DFT results

Formula, Case, Theory, Remark, Result
a free-standing (-101) film of 5 cation layers cut from monoclinic (P21/c) ZrO2, bare, r2SCAN+rVV10, not checked against measurements, average cation Bader charge in cation layer 1 from the surface (averaged over both surfaces) 2.59 e; average cation Bader charge in cation layer 2 from the surface (averaged over both surfaces) 2.66 e; average cation Bader charge in cation layer 3 from the surface (averaged over both surfaces) 2.67 e
vacuum-separated Hf0.5Zr0.5O2 (100) slab containing 3 cation planes and constructed from the tetragonal structure (space group P42/nmc), "pristine surface, alternating planes of hafnium and zirconium, indexed using lattice parameters 3.6, 3.6 and 5.2 Å", r2SCAN+rVV10, "not checked against measurements; the film left that phase as it relaxed, and what it became depends on the search", average Bader charge per cation in cation layer 1 from the higher-E_vac surface 2.59 e; average Bader charge per cation in cation layer 2 from the higher-E_vac surface 2.64 e; average Bader charge per cation in cation layer 3 from the higher-E_vac surface 2.59 e
freestanding (001)-oriented antipolar Pbca HfO2 thin film with a thickness of 6 cation layers, "indices based on a 10.0 × 5.2 × 5.0 Å unit cell, -3% in-plane biaxial strain, no adsorbates", r2SCAN+rVV10, not checked against measurements, average cation Bader charge in cation layer 1 from the surface (averaged over both surfaces) 2.57 e; average cation Bader charge in cation layer 2 from the surface (averaged over both surfaces) 2.65 e; average cation Bader charge in cation layer 3 from the surface (averaged over both surfaces) 2.65 e